Crystal	Symmetry	Method	Result
TmBi2Se4Br	P4/mmm	HSE06	electronic density of states near the Fermi level (within about 0.2 eV) 0.672 states/eV per atom; spin polarisation of the electronic states near the Fermi level -77.38 %; largest local magnetic moment (spin contribution) 1.446 Bohr magnetons
Ga2Al3	R-3m	r2SCAN	electronic density of states near the Fermi level (within about 0.2 eV) 0.386 states/eV per atom; direction-averaged Drude plasma frequency 11.91 eV; free-carrier plasma energy in the ab plane 11.91 eV; ħω_p,c 11.93 eV; ⟨ρλ⟩ (orientational average) 5.427 10⁻¹⁶ Ω m²; basal-plane ρλ 5.366 10⁻¹⁶ Ω m²